Calculated properties

DFT (PBE) run on TiSi₂O₆ (space group C2) finished: mean atomic volume = 14.2 Å3/atom
DFT (PBE) run on ordered AlP₀.₇₅Sb₀.₂₅ (space group R3m) finished: a-axis length = 4.013 Å, lattice parameter c = 39.51 Å, mass density = 2.916 g/cm³, mean nearest-neighbour (NN) spacing = 2.415 Å, minimum first-shell distance around Al = 2.379 Å, longest Al bond length in the first coordination shell = 2.672 Å
r2SCAN meta-GGA run on Nb4ZrN5 (space group R-3m) (remark: doubtful: it includes the strain energy of another functional's geometry) finished: E_form = -1.32 eV/atom
DFT (PBEsol) run on Ta2MoVC4 (space group R-3m) finished: mean atomic volume = 10.3 Å3/atom
r²SCAN+D4 run on AlB2N2P (space group P3m1) finished: mean atomic volume = 9.1 Å3/atom
DFT-LDA run on anatase TiO2 (space group I41/amd) finished: lowest optical-branch frequency at the BZ center (negative for an imaginary mode) = 153.1 1/cm, orientationally averaged electronic relative permittivity ε_r,∞ = 6.673, zero-frequency electronic refractive index (directional average) = 2.583, optical birefringence (extraordinary minus ordinary) = -0.117; vs expt.: electronic permittivity = 6.25 (anatase, at 600 nm), refractive index = 2.6 (anatase, at 589 nm, single value), size of the birefringence = 0.073 (anatase, at 589 nm)
r²SCAN+rVV10 run on PtCrO2 (space group C2/m), +3% uniaxial strain along [001] finished: magnetic moment = 0.00 μB/atom
r2SCAN meta-GGA run on SrCaPbTiO₆ (space group I4̄), -2.25% isotropic strain within the (001) plane finished: mean atomic volume = 12.5 Å3/atom
DFT (PBEsol) run on ordered Zn₀.₅Cd₀.₅Ga₂Se₄ (space group C2), keeping the ZnCdAl₄Se₈ lattice finished: hole eff. mass (directional harmonic avg.) = 0.276 mₑ
DFT (PBE) run on MoRe₆Co (space group P6̄m2) (remark: doubtful: the average over energy may be far from the value at the Fermi level itself, and can even change the other way) finished: density of states within about 0.2 eV of the Fermi energy = 0.843 states/eV per atom
DFT-LDA run on LiPO2 (space group P3m1) finished: mean atomic volume = 11.6 Å3/atom
DFT-LDA run on CsRbPdIBr₅ (space group Imm2) (remark: doubtful: it includes the strain energy of another functional's geometry) finished: E_form = -1.26 eV/atom
DFT (PBEsol) run on Co₆ZnGeC₂ (space group P4/mmm), biaxially strained by +1.6% in the (001) plane, cell otherwise fixed finished: density of states within about 0.2 eV of the Fermi energy = 0.633 states/eV per atom
optB88-vdW run on PbSn₄Se₅ (space group I4/mmm), +0.8% isotropic strain within the (001) plane finished: E_strain = 1.451 meV/atom, ⟨σ_∥⟩ (tension positive) = 0.983 GPa
DFT (PBE) run on MoReS₄, 2D sheet finished: density of states within about 0.2 eV of the Fermi energy = 0.548 states/eV per atom
SCAN run on LuY (space group R3̄m) finished: density of states within about 0.2 eV of the Fermi energy = 1.399 states/eV per atom, Fermi velocity averaged over the Fermi surface = 3.411 10⁵ m/s